Sb₄S₃Se₃, two-dimensional crystal, biaxial in-plane strain ε = +1%
functional: r²SCAN
remark: doubtful
ionization potential (IP): 5.79 eV

rock-salt NaH, (001) in-plane biaxial strain of -2.25%
functional: PBE+D4
lowest q = 0 optical phonon frequency ν_opt (minus sign if imaginary): 475.8 cm⁻¹
direction-averaged optical dielectric constant: 3.122
isotropically averaged refractive index n(λ → ∞): 1.767
optical birefringence (extraordinary minus ordinary): 0.020
observed: unstrained NaH (Fm-3m): refractive index 1.47 (at 589 nm, 298 K)

GaScO3 (R32)
functional: RPBE
average electron effective mass: 0.48 mₑ

HgTiO₂Cl₂ (Pmm2, no. 25)
functional: MS2
calculated VBM–CBM gap: 2.15 eV

Al3B5Ge (Amm2)
functional: GGA-PBE
cell volume per atom: 10.5 Å³/atom

Li₂TaNbO₆ (C2, no. 5)
functional: GGA-PBE
cell volume per atom: 12.5 Å³/atom

Na2Mn2AsSb (P4mm), -2.25% biaxial strain in the (001) plane, other dimensions held
functional: DFT-LDA
total magnetic moment per atom: 0.00 Bohr magnetons per atom

ScInN₂ (Cm, no. 8), uniaxial strain ∥ [100]: -3.6%, transverse dimensions constant
functional: GGA-PBEsol
mh* (harmonic average over directions): 0.900 mₑ
σ (uniaxial, tension positive): -14.15 GPa